Computed values

Y5AsP3 [Cmcm] was studied in HSE06, where its ΔHf equals -1.62 eV per atom.
Within r²SCAN+rVV10, NbRuS4 [P1] is found to have a ΔHf of -0.91 eV per atom.
Within r²SCAN+U+rVV10, CoSnWO6 [Pbcn] is found to have a ΔHf of -1.96 eV per atom.
Within r²SCAN+U, La2TbTiO6 [P21/c] is found to have a ΔHf of -3.68 eV per atom.